Computed values

We ran DFT (PBEsol) on PtGaSi (space group P4/nmm, tetragonal) and found that its ΔE_f is -0.6 eV per atom. When ordered Cs0.4Na0.4Li0.2Br (space group C2/m, monoclinic) is calculated with WC, the effective mass of electrons is 0.35 m₀.